First-principles data

Within r2SCAN, Na4U3HfN8 (R-3m, #166) is found to have a distance between the nearest uranium and nitrogen atoms of 2.24 Å, a distance between the nearest hafnium and nitrogen atoms of 2.25 Å and a distance between the nearest sodium and nitrogen atoms of 2.65 Å.

Within r2SCAN, Ag3As2Se4 (C2/c) is found to have a distance between the nearest arsenic and selenium atoms of 2.38 Å and a distance between the nearest silver and selenium atoms of 2.60 Å.

Mg5Zn3 (I4/mcm, #140) was studied in r2SCAN, where its smallest zinc–zinc separation d_min equals 2.50 Å and its distance between the nearest magnesium and zinc atoms equals 2.75 Å.

Zr2Co2Zn3 (C2/m, #12) was studied in r2SCAN, where its smallest cobalt–cobalt separation d_min equals 2.21 Å, its distance between the nearest cobalt and zinc atoms equals 2.41 Å and its distance between the nearest zirconium and cobalt atoms equals 2.60 Å.

Within r2SCAN, Y4GeS3 (R-3m) is found to have a distance between the nearest yttrium and sulfur atoms of 2.76 Å and a distance between the nearest yttrium and germanium atoms of 2.82 Å.

Ca2AlRuO6 (C2/m, #12) was studied in r2SCAN, where its distance between the nearest aluminum and oxygen atoms equals 1.89 Å, its distance between the nearest ruthenium and oxygen atoms equals 1.94 Å and its distance between the nearest calcium and oxygen atoms equals 2.31 Å.

Zr3WMn8 (P1) was studied in r2SCAN, where its smallest manganese–manganese separation d_min equals 2.46 Å, its distance between the nearest tungsten and manganese atoms equals 2.83 Å and its distance between the nearest zirconium and manganese atoms equals 2.87 Å.

Within r2SCAN+rVV10, NbV2Se2S4 (P3m1, #156) is found to have a distance between the nearest vanadium and sulfur atoms of 2.39 Å and a distance between the nearest niobium and selenium atoms of 2.57 Å.

Within r2SCAN, Sr3MgH8 (P63mc) is found to have a distance between the nearest magnesium and hydrogen atoms of 2.04 Å and a distance between the nearest strontium and hydrogen atoms of 2.36 Å.

Within r2SCAN, Nb2CrMn3 (R-3m, #166) is found to have a distance between the nearest chromium and manganese atoms of 2.43 Å and a distance between the nearest niobium and manganese atoms of 2.83 Å.

ZnSb2F8 (C2/m, #12) was studied in r2SCAN+rVV10, where its distance between the nearest antimony and fluorine atoms equals 1.99 Å and its distance between the nearest zinc and fluorine atoms equals 2.01 Å.

BaCu2Zn5 (Immm, #71) was studied in r2SCAN, where its distance between the nearest copper and zinc atoms equals 2.40 Å and its distance between the nearest barium and copper atoms equals 3.34 Å.